Simulation summary

RPBE on r2SCAN geometries predicts that dissolved Si in Nb4N3 (I4/mmm) (rich limits set by the pure elements or spontaneous vacancies, ignoring other compounds) (remark: the same calculation in r2SCAN missed its lab check) has an equilibrium activation energy of diffusion by Nb vacancies, from its most stable site (Nb-rich) of 4.49 eV and an equilibrium activation energy of diffusion by Nb vacancies, from its most stable site (N-rich) of 3.03 eV.